First-principles data

Calculations on Pd at a substitutional site (PdAu) in fcc gold with r2SCAN (remark: the same calculation in PBEsol missed its lab check) yield a V_rel of -2.8 Å^3, a dE_f/dε for biaxial strain in the (111) plane, tension positive of 15 meV/% and a slope of defect formation energy vs. axial tensile strain, uniaxial stress in the [100] direction of 2 meV/%.
Calculations on interstitial Cl in Al4Ca (I4/mmm) with r2SCAN (remark: a host atom left its site as it relaxed; may depend on the cell's size) yield a relaxation volume in a 180-site supercell of 29.8 Å^3 and a shortest defect–Al distance of 2.29 Å.
With r2SCAN, we obtain for Si on W's site in W (Im-3m) a relaxation volume in a 216-site supercell of -3.5 Å^3, a shortest defect–W distance of 2.75 Å and a Q_Bader(Si), defect atom of -0.39 e.
Calculations on the O interstitial (Oᵢ) in cubic gallium arsenide (minimum-energy geometry along the jump path) with HSE06 (remark: the same calculation in r2SCAN missed its lab check) yield a relaxation volume of the defect with charge 0 of 13.5 Å^3.
With r2SCAN, we obtain for B substituting for C (BC) in zinc-blende silicon carbide (charge-state-specific ground-state geometry) (remark: the spin is unsure; not checked against measurements) a relaxation volume for q = +1, E_F at the VBM of 4.8 Å^3, a relaxation volume for q = +1, E_F at the CBM of 4.3 Å^3, a formation energy shift per percent of tensile biaxial (001) strain, q = +1, at E_F = E_V of -91 meV/%, a strain derivative of the defect formation energy for uniaxial stress along [110] (tensile strain positive), charge state +1, E_F at the VBM, minimum over defect orientations of -75 meV/% and a strain coefficient of the formation energy (tension positive) for uniaxial loading along [110] with free lateral relaxation, most positive over orientations, charge +1, Fermi level at E_V of -22 meV/%.
Calculations on interstitial Mn in monoclinic ZrO2 (P21/c) (in the lowest form on its migration path) with r2SCAN (remark: a rival form or path lies close; not checked against measurements) yield a relaxation volume for q = +3, E_F at the VBM of 8.2 Å^3 and a relaxation volume for q = +3, E_F at the CBM of 8.6 Å^3.
With r2SCAN, we obtain for N trapped at a vacancy in Pt (Fm-3m) (N next to 4 Pt) (remark: run without spin, though r2SCAN would give the crystal moments; rough, from a coarse k-mesh) a V_rel of 4.5 Å^3.
With HSE06, we obtain for Pd substituting for Ga (PdGa) in β-gallium oxide (charge-state-specific ground-state geometry) (remark: not checked against measurements) a relaxation volume for q = -1, E_F at the VBM of 9.0 Å^3 and a relaxation volume for q = -1, E_F at the CBM of 1.6 Å^3.
With HSE06, we obtain for the vanadium interstitial in diamond cubic silicon (Fd3̄m) (charge-state-specific ground-state geometry) a relaxation volume for q = +2, E_F at the VBM of 8.6 Å^3, a relaxation volume for q = +2, E_F at the CBM of 2.9 Å^3, a formation energy shift per percent of tensile biaxial (001) strain, q = +2, at E_F = E_V of -66 meV/% and a formation energy strain slope, uniaxial tension ∥ [110], q = +2, E_F − E_VBM = 0 of -31 meV/%.
Calculations on a N–N defect pair (NO–NO) in rutile tin dioxide (charge-state-specific ground-state geometry) with r2SCAN (remark: not checked against measurements) yield a relaxation volume for q = +2, E_F at the VBM of 5.9 Å^3 and a relaxation volume for q = +2, E_F at the CBM of 23.0 Å^3.
With PBEsol, we obtain for the H interstitial (Hᵢ) in PtSi (platinum silicide) (Pnma) (remark: the crystal distorts easily, so it may depend on the cell; may depend on the cell's size) a relaxation volume in a 192-site supercell of 7.3 Å^3, a shortest defect–Pt distance of 1.72 Å and a Q_Bader(H), defect atom of -0.08 e.
Calculations on Ru substituting for In (RuIn) in bixbyite indium oxide (charge-state-specific ground-state geometry) with HSE06 (remark: not checked against measurements) yield a relaxation volume for q = +1, E_F at the VBM of -6.0 Å^3 and a relaxation volume for q = +1, E_F at the CBM of -0.1 Å^3.
With RPBE, we obtain for Zn on Ru's site in hcp Ru (P63/mmc) (remark: the same calculation in PBEsol missed its lab check) a V_rel of 0.7 Å^3, a dE_f/dε for biaxial strain in the (001) plane, tension positive of 7 meV/% and a slope of defect formation energy vs. axial tensile strain, uniaxial stress in the [100] direction of 3 meV/%.
Calculations on the In self-interstitial (Inᵢ) in InGaZnO₄ (IGZO) (P2/m) (ordered cation arrangement, most stable geometry at each charge q) with r2SCAN (remark: not checked against measurements) yield a relaxation volume for q = +3, E_F at the VBM of 31.8 Å^3, a relaxation volume for q = +3, E_F at the CBM of 41.3 Å^3, a formation energy shift per percent of tensile biaxial (001) strain, q = +3, at E_F = E_V of 191 meV/% and a formation energy strain slope, uniaxial tension ∥ [100], q = +3, E_F − E_VBM = 0 of 4 meV/%.
Calculations on off-center substitutional C at the Ta site in Al₃Ta (tantalum trialuminide) (I4/mmm) (tetragonal D0_22-ordered, space group I4/mmm (No. 139)) with r2SCAN (remark: a host atom left its site as it relaxed; another form has nearly the same energy) yield a relaxation volume in a 256-site supercell of -2.2 Å^3, a shortest defect–Al distance of 2.05 Å, a distance of the C defect atom from the centre of its site of 1.27 Å and a Q_Bader(C), defect atom of -3.30 e.
Calculations on a C–O defect pair (CSi–ON) in beta-silicon nitride (P6₃/m) (charge-state-specific ground-state geometry) with r2SCAN (remark: not checked against measurements) yield a relaxation volume for q = -1, E_F at the VBM of -3.3 Å^3, a relaxation volume for q = -1, E_F at the CBM of -5.6 Å^3, a formation energy shift per percent of tensile biaxial (001) strain, q = -1, at E_F = E_V of 125 meV/%, a strain derivative of the defect formation energy for uniaxial stress along [100] (tensile strain positive), charge state -1, E_F at the VBM, minimum over defect orientations of 34 meV/% and a strain coefficient of the formation energy (tension positive) for uniaxial loading along [100] with free lateral relaxation, most positive over orientations, charge -1, Fermi level at E_V of 39 meV/%.
Calculations on interstitial N next to interstitial N in monoclinic HfO2 (P21/c) (in its lowest form at each charge) with r2SCAN (remark: not checked against measurements) yield a relaxation volume for q = +4, E_F at the VBM of 11.9 Å^3, a relaxation volume for q = +4, E_F at the CBM of 15.4 Å^3, a formation energy shift per percent of tensile biaxial (001) strain, q = +4, at E_F = E_V of -254 meV/% and a formation energy strain slope, uniaxial tension ∥ [100], q = +4, E_F − E_VBM = 0 of -52 meV/%.
Calculations on Nb at a substitutional site (NbRh) in Rh (rhodium) (Fm3̄m) with RPBE (remark: the same calculation in PBEsol missed its lab check) yield a V_rel of 3.4 Å^3, a dE_f/dε for biaxial strain in the (111) plane, tension positive of -76 meV/% and a slope of defect formation energy vs. axial tensile strain, uniaxial stress in the [100] direction of -20 meV/%.
Calculations on Si on Al's site next to interstitial O in α-Al2O3 (R-3c) (in its lowest form at each charge) with DD-r2SCAN (remark: not checked against measurements) yield a relaxation volume for q = -3, E_F at the VBM of 20.6 Å^3, a relaxation volume for q = -3, E_F at the CBM of -3.5 Å^3, a formation energy shift per percent of tensile biaxial (001) strain, q = -3, at E_F = E_V of -982 meV/%, a strain derivative of the defect formation energy for uniaxial stress along [100] (tensile strain positive), charge state -3, E_F at the VBM, minimum over defect orientations of -351 meV/% and a strain coefficient of the formation energy (tension positive) for uniaxial loading along [100] with free lateral relaxation, most positive over orientations, charge -3, Fermi level at E_V of -338 meV/%.
With PBEsol, we obtain for Li at a substitutional site (LiFe) in bcc iron (remark: the same calculation in RPBE missed its lab check) a V_rel of -1.4 Å^3, a dE_f/dε for biaxial strain in the (110) plane, tension positive of 24 meV/% and a slope of defect formation energy vs. axial tensile strain, uniaxial stress in the [100] direction of 6 meV/%.
With HSE06, we obtain for the H interstitial (Hᵢ) in germanium-I (minimum-energy geometry along the jump path) (remark: the same calculation in r2SCAN missed its lab check) a relaxation volume for q = +1, E_F at the VBM of 12.5 Å^3 and a relaxation volume for q = +1, E_F at the CBM of 20.7 Å^3.
With PBEsol, we obtain for the N interstitial (Nᵢ) in C54 titanium disilicide (minimum-energy geometry along the jump path) (remark: a rival form or path lies close; not checked against measurements) a V_rel of 7.9 Å^3.
Calculations on the Ga vacancy (VGa) in wurtzite gallium nitride (P6₃mc) (charge-state-specific ground-state geometry) with HSE06 (remark: the spin is unsure; not checked against measurements) yield a relaxation volume of the defect with charge 0 of 3.1 Å^3, a formation energy sensitivity to equibiaxial tensile strain in the (001) plane for the defect with charge 0, ∂E_form/∂ε of -58 meV/% and a dE_f/dε (uniaxial stress ∥ [100], tensile ε > 0, q = 0) of -20 meV/%.
Calculations on S at a substitutional site (SC) in cubic diamond (carbon) (charge-state-specific ground-state geometry) with DD-r2SCAN yield a relaxation volume of the defect with charge 0 of 8.4 Å^3, a lower bound over defect orientations of the formation energy change per unit tensile biaxial strain in the (001) plane, defect charge 0 of -705 meV/%, a maximum dE_f/dε over defect orientations for biaxial tensile strain in the (001) plane, charge state 0 of -303 meV/%, a strain derivative of the defect formation energy for uniaxial stress along [110] (tensile strain positive), charge state 0, minimum over defect orientations of -563 meV/% and a highest slope of formation energy vs. tensile strain among defect orientations, uniaxial stress along [110], charge 0 of -134 meV/%.